Computed values

[r2SCAN] Y3AgGa12 (P4/mmm): imaginary dielectric function ε_2 (interband only) at 3 eV = 15, imaginary dielectric function ε_2 (interband only) at 5 eV = 5.6